First-principles data

[r²SCAN] MgOsO4 [#13]: mean distance from Os to its 6 nearest neighbours = 1.914 Å